nitronium nitrate (N2O5) (P6_3/mmc); r²SCAN+rVV10; calculated density 2.27 g/cm³; E_compound − E_competing phases 32 meV per atom; cohesive energy 3.58 eV per atom [observed: density = 2.05 g/cm³ (hexagonal, 288 K)]
(H3O)3(N2O5)(NO3)3 (P1); r²SCAN+rVV10; calculated density 1.85 g/cm³; E_compound − E_competing phases 22 meV per atom; cohesive energy 3.62 eV per atom
In2Se2S (I4_1/amd); r²SCAN+rVV10; calculated density 5.23 g/cm³; E_compound − E_competing phases 21 meV per atom; cohesive energy 3.44 eV per atom
ordered Cs0.5K0.5InF3 (Pmn2_1); r²SCAN+rVV10; calculated density 4.44 g/cm³; E_compound − E_competing phases 54 meV per atom; cohesive energy 4.00 eV per atom
Pt3AsTe5 (P31m); r2SCAN meta-GGA; calculated density 9.63 g/cm³; E_compound − E_competing phases 53 meV per atom; cohesive energy 3.88 eV per atom; electronic density of states at the Fermi level N(EF) 0.18 per eV per atom
LiHf4Zn2Al17 (Cmmm); r2SCAN meta-GGA; calculated density 5.52 g/cm³; E_compound − E_competing phases 42 meV per atom; cohesive energy 4.07 eV per atom; electronic density of states at the Fermi level N(EF) 0.32 per eV per atom
Ti3TaAl8 (Imm2); r2SCAN meta-GGA; calculated density 4.75 g/cm³; E_compound − E_competing phases 19 meV per atom; cohesive energy 4.65 eV per atom; electronic density of states at the Fermi level N(EF) 0.41 per eV per atom
Tm7P3S6 (P-31m); r2SCAN meta-GGA; calculated density 6.49 g/cm³; E_compound − E_competing phases 13 meV per atom
MgBeSi2O3N2 (P6_3/mmc); r2SCAN meta-GGA; calculated density 3.16 g/cm³; E_compound − E_competing phases 122 meV per atom; cohesive energy 5.90 eV per atom
ScInAl2O6 (R3); r2SCAN meta-GGA; calculated density 5.16 g/cm³; E_compound − E_competing phases 61 meV per atom; cohesive energy 6.09 eV per atom
NbPtAl (P6_3/mmc); r2SCAN meta-GGA; calculated density 11.04 g/cm³; E_compound − E_competing phases 59 meV per atom; cohesive energy 5.98 eV per atom; electronic density of states at the Fermi level N(EF) 0.61 per eV per atom
Mg15V2O18 (C2); r²SCAN+U; calculated density 3.78 g/cm³; E_compound − E_competing phases 20 meV per atom
LaTh2GeSi4 (Amm2); HSE06 hybrid DFT; calculated density 7.28 g/cm³; E_compound − E_competing phases 38 meV per atom
β-WB (Cmcm); r2SCAN meta-GGA; calculated density 15.62 g/cm³; E_compound − E_competing phases 15 meV per atom; cohesive energy 7.44 eV per atom; electronic density of states at the Fermi level N(EF) 0.38 per eV per atom [observed: density = 16 g/cm³ (β); WB (tetragonal, I41/amd): cohesive energy = 7.73 eV per atom (atomization energy from thermochemical data at 298 K)]
U8Al23 (P4/mmm), no spin; r2SCAN meta-GGA; calculated density 7.01 g/cm³; cohesive energy 4.08 eV per atom; electronic density of states at the Fermi level N(EF) 1.759 per eV per atom
Y2CClF (R3m); r²SCAN+rVV10; calculated density 4.49 g/cm³; cohesive energy 5.99 eV per atom
PrBi8Fe7(BO3)16 (R3); r²SCAN+U; calculated density 5.86 g/cm³; E_compound − E_competing phases 23 meV per atom
CuTcO4 (I-4); r2SCAN meta-GGA; calculated density 3.03 g/cm³; E_compound − E_competing phases 36 meV per atom; cohesive energy 4.84 eV per atom
InTh5Te4 (P2/m); r²SCAN+rVV10; calculated density 10.37 g/cm³; E_compound − E_competing phases 31 meV per atom; cohesive energy 5.46 eV per atom; electronic density of states at the Fermi level N(EF) 0.62 per eV per atom
Ca23TiW7PoO48 (P-1); r²SCANh; calculated density 5.25 g/cm³
Ba8W3Re2O24 (R-3m); r2SCAN meta-GGA; calculated density 7.34 g/cm³; E_compound − E_competing phases 48 meV per atom; cohesive energy 6.03 eV per atom; electronic density of states at the Fermi level N(EF) 0.29 per eV per atom
Ti12Ta8PdPt2Au9C16 (P-3m1); r2SCAN meta-GGA; calculated density 12.02 g/cm³; cohesive energy 6.73 eV per atom; electronic density of states at the Fermi level N(EF) 0.40 per eV per atom
Ti2Ta5W2Hg2B16 (R-3m); r2SCAN meta-GGA; calculated density 11.85 g/cm³; E_compound − E_competing phases 96 meV per atom; cohesive energy 6.74 eV per atom; electronic density of states at the Fermi level N(EF) 0.26 per eV per atom
CaReO4 (I4_1/a); r2SCAN meta-GGA; calculated density 6.14 g/cm³; cohesive energy 5.86 eV per atom